* [Ru(C₁₀H₁₂N₂O₈)(H₂O)]⁻ in aqueous solution, octahedral, doublet, ligand bound by 2 amine N and 3 carboxyl O; ligand, in any protonation state: ethylenediaminetetraacetate: ωB97M-V/SMD//B3LYP-D4 with no outer waters IAO partial charge of Ru 1.23 e, intrinsic atomic orbital charge on the ethylenediaminetetraacetate ligand -2.30 e, OH2 ligand group charge from intrinsic atomic orbital analysis 0.07 e, partial charge on the most positive H atom from intrinsic atomic orbital analysis 0.421 e, spin population at the Ru center 0.92
* [Ru(C₂H₃N₃)(H₂O)₅]²⁺(aq), octahedral, singlet, ligand bound by 1 ring N, protonated at ring N; ligand, in any protonation state: 1,2,4-triazole: ωB97M-V/SMD//B3LYP-D4 with no outer waters IAO partial charge of Ru 0.90 e, intrinsic atomic orbital charge on the 1,2,4-triazole ligand 0.30 e, mean IAO charge of the aqua ligands 0.16 e, partial charge on the most positive H atom from intrinsic atomic orbital analysis 0.436 e
* [Ru(SO₄)₂(H₂O)₄]⁻ in aqueous solution, octahedral, doublet, ligand bound by 2 sulfuryl O; ligand, in any protonation state: sulfate: ωB97M-V/SMD//B3LYP-D4 with no outer waters IAO partial charge of Ru 1.35 e, ⟨q_IAO(SO₄)⟩ per ligand -1.45 e, mean IAO charge of the aqua ligands 0.14 e, partial charge on the most positive H atom from intrinsic atomic orbital analysis 0.440 e, spin population at the Ru center 0.90
* aqueous [Ru(NH3)6]³⁺, octahedral, doublet: ωB97M-V/SMD//B3LYP-D4 with no outer waters IAO partial charge of Ru 1.24 e, mean q_IAO per NH₃ ligand 0.29 e, partial charge on the most positive H atom from intrinsic atomic orbital analysis 0.350 e, spin population at the Ru center 1.03
* Ru(CH₂N₅)(H₂O)₅⁺ (aq), octahedral, singlet, ligand bound by 1 ring N; ligand, in any protonation state: 5-aminotetrazolate: ωB97M-V/SMD//B3LYP-D4 with no outer waters IAO partial charge of Ru 0.88 e, intrinsic atomic orbital charge on the 5-aminotetrazolate ligand -0.65 e, mean IAO charge of the aqua ligands 0.15 e, partial charge on the most positive H atom from intrinsic atomic orbital analysis 0.435 e
* Ru(C₅H₇O₂)(H₂O)₄⁺ (aq), octahedral, singlet, ligand bound by 2 carbonyl O; ligand, in any protonation state: acetylacetonate: ωB97M-V/SMD//B3LYP-D4 with no outer waters (remark: a structure keeps a stray imaginary mode) IAO partial charge of Ru 0.90 e, intrinsic atomic orbital charge on the acetylacetonate ligand -0.53 e, mean IAO charge of the aqua ligands 0.16 e, partial charge on the most positive H atom from intrinsic atomic orbital analysis 0.433 e
* [Ru(OH)₃(H₂O)₃] in aqueous solution, octahedral, doublet: ωB97M-V/SMD//B3LYP-D4 with no outer waters IAO partial charge of Ru 1.30 e, mean IAO charge of the aqua ligands 0.15 e, average OH ligand charge (IAO) -0.58 e, partial charge on the most positive H atom from intrinsic atomic orbital analysis 0.436 e, spin population at the Ru center 0.87